First-principles data

compound	symmetry	system	theory	result
ScZrGa4	F-43m	Ti substituting for Zr, 1 in 4	DFT (PBEsol)	density of electronic states g(E) within roughly 0.4 eV on either side of the Fermi level 0.426 states/eV per atom
ordered Rb0.5Na0.5PbAs	No. 156	-	r2SCAN meta-GGA	ΔE_f -0.43 eV atom⁻¹